Simulation summary

monoclinic Mo2NbTi [P2/m, monoclinic]; revPBE; volume: 16.7 Å³ per atom
ordered In0.5Ga0.5Te, 2D form; HSEsol; calculated band gap: 1.79 eV
Ba3HfTi2O9 [Cm], -0.75% biaxial strain in the (001) plane; MACE-MPA-0 (machine-learned potential); volume: 13.7 Å³ per atom
monoclinic LiAgH2O2 [Pm, monoclinic], at 4 GPa; PBEsol; longest distance from Li to its first shell of neighbours: 1.879 Å; change in volume: -9.186 %
hexagonal ScLiO2 [P63/mmc, hexagonal]; MACE-MPA-0 (machine-learned potential) (remark: without LO-TO splitting); highest zone-center phonon frequency: 893 cm⁻¹
GaInSSe, 2D form; WC (remark: without LO-TO splitting); highest zone-center phonon frequency: 303 cm⁻¹
hexagonal perovskite NiRbCl3, biaxial ε∥ = -0.75%, (0001) plane; PBE (remark: doubtful); mean electron effective mass: 3.37 electron masses
orthorhombic AlGa2As3 [Imm2, orthorhombic], biaxial ε∥ = +2%, (001) plane; GW (G0W0 from PBE); calculated band gap: 1.47 eV
Si3Ge2Sn [P3m1], -1% uniaxial strain along [1-100]; GFN1-xTB (tight binding); energy relative to the unstrained cell: 0.749 meV/atom; uniaxial stress, positive in tension: -0.889 GPa
orthorhombic B2NP [Amm2, orthorhombic], at 2 GPa; rVV10; volume: 12.1 Å³ per atom
orthorhombic SnZnLa [Ima2, orthorhombic], +0.8% strain applied along the [010] axis; PBEsol; calculated band gap: 0.00 eV
TaWN2 [Pmm2], +3% biaxial strain in the (100) plane, other dimensions held; PBE; density of states within about 0.2 eV of the Fermi level: 0.440 states/eV per atom; mean Fermi velocity: 4.570 10⁵ m/s; energy relative to the unstrained cell: 44.58 meV/atom; mean in-plane stress, positive in tension: 21.36 GPa